Simulation summary

Cr2InB2 (space group Cmmm); DFT (PBEsol) (remark: without LO-TO splitting); highest phonon wavenumber at q = 0 (without LO–TO splitting) 906 1/cm
Si5C3Ge2 (space group I-4m2, No. 119), (001) plane strained biaxially by -0.8%; r2SCAN meta-GGA; calculated band gap 0.00 eV
scandium orthoaluminate (space group R3c, No. 161); DFT (PBEsol); mean high-frequency relative permittivity 4.229; long-wavelength index of refraction (isotropic average) 2.057; signed birefringence (nε − nω) -0.063
Li2NbPO6 (space group R-3); DFT (PBEsol); C13 111.3 GPa; C33 349.2 GPa; C44 153.1 GPa; Poisson's ratio from the Hill-averaged bulk and shear moduli 0.198; vL (polycrystal) 9.139 km s⁻¹; transverse elastic wave velocity in the polycrystal 5.610 km s⁻¹
Al3PAsSb (space group P3m1), +1.6% biaxial strain in the (11-20) plane; PET-OMat-S (machine-learned potential); direction-averaged lattice contribution to the thermal conductivity at 300 K 24.29 W/m-K; lattice contribution to the thermal conductivity normal to the c axis at 300 K 28.23 W/m-K; lattice thermal conductivity parallel to c (300 K) 16.39 W/m-K; Tr(κL)/3 at 300 K with zero isotopic mass variance 24.60 W/m-K
PbSi7 (space group Cmm2); DFT (PBEsol); volume per atom 23.3 Å^3/atom
TaNbAs4 (space group Cm), +1.5% uniaxial strain along [001]; DFT (PBEsol); volume per atom 17.8 Å^3/atom
ordered Rb0.5Na0.5Ag2AuS2 (space group C2/m, No. 12); DFT (PBEsol); directional harmonic mean hole mass ⟨1/mh*⟩⁻¹ 0.479 m_0; shear modulus (VRH average) 7.12 GPa; modulus of elasticity (Hill average) 18.56 GPa; highest Γ-point phonon frequency of the simulation cell 358.0 1/cm; Poisson's ratio from the Hill-averaged bulk and shear moduli 0.304; vL (polycrystal) 2.099 km s⁻¹
Pd2AgSn (space group P4/mmm, No. 123); r2SCAN+rVV10 (remark: doubtful); average Fermi velocity 7.078 10⁵ m/s
InAl4PAs4 (space group Imm2); PBE0+SOC; volume per atom 23.4 Å^3/atom
NaLiGa2Se4 (space group I-4); r2SCAN meta-GGA; calculated minimum direct energy gap 2.570 eV
SrZn2Bi2 (space group P-3m1, No. 164); DFT-LDA; volume per atom 27.3 Å^3/atom
BeZnGe2Sb3P (space group P1, No. 1), with the lattice vectors of BeZnSi2Sb3P; HISS; calculated band gap 0.84 eV
Zr4RhGe (space group I422); r2SCAN meta-GGA; E_form -0.67 eV per atom
Mg3HgSe4 (space group P-43m), +1.6% biaxial strain in the (111) plane; r2SCAN meta-GGA; volume per atom 27.5 Å^3/atom
2H delafossite YCuO2, (10-10) plane strained biaxially by -1.6%; PET-OMat-S (machine-learned potential); direction-averaged lattice contribution to the thermal conductivity at 300 K 14.60 W/m-K; lattice contribution to the thermal conductivity normal to the c axis at 300 K 13.83 W/m-K; lattice thermal conductivity parallel to c (300 K) 16.13 W/m-K; Tr(κL)/3 at 300 K with zero isotopic mass variance 14.73 W/m-K